Crystal	Symmetry	measured	Method	Isotropic shear modulus [GPa]	Isotropic Young's modulus [GPa]	Isotropic Poisson's ratio	Elastic constant C11 [GPa]	Elastic constant C12 [GPa]	Elastic constant C13 [GPa]
cadmium antimonide	Pbca	-	AM05	19.5	51.1	0.309	66.7	34.0	28.1
half-Heusler LaPdBi	-	Young's modulus = 83 GPa (half-Heusler, polycrystal, spark plasma sintered, PEM)	r²SCAN+D4	35.7	92.9	0.302	138	48.2	48.2